formula  functional  remark  result
Na(110)/Hf-terminated orthorhombic perovskite-structured SrHfO$_3$(101)  r2SCAN+rVV10 with HSE06 band edges  -  n-type barrier height 0.96 eV
Ti–CdSe(0001) interface  r2SCAN with HSE06 band edges  this method failed a lab check: a barrier's change between two contacts on one III–V crystal; this method failed a lab check: a barrier's change between two nitrides or other such compounds on Si or Ge  n-type barrier height -0.52 eV; p-type barrier height 1.93 eV